r²SCAN+rVV10 with HSE06 band edges gives F-43m GaN(110) on P-4m2 AlInP2(112) [zincblende (110)] an E_v(GaN) - E_v(AlInP2) of -1.26 eV and an E_c(GaN) - E_c(AlInP2) of -0.44 eV. r2SCAN meta-GGA gives a-SiO2/largely crystalline HfO2 with a layer of (Nb,Ga)O_x, Nb:Ga = 75:25 (remark: a learned potential made the glass) a V_t shift of -0.053 V, a thickness added by the inserted layer of 3.068 Å and a ΔE per cation vs. crystalline oxide of 0.095 eV. r²SCAN+rVV10 predicts that the interface between Y(0001) and SiC(110) (zinc blende structure) has an interface distance d_int of 1.97 Å. HSE06 hybrid DFT gives the cubic CuI(110)/tetragonal AlInAs2(100) [zincblende (110)] interface, fit 3 (remark: this method missed its lab check) an E_v(CuI) - E_v(AlInAs2) of 0.44 eV and an E_c(CuI) - E_c(AlInAs2) of 1.57 eV.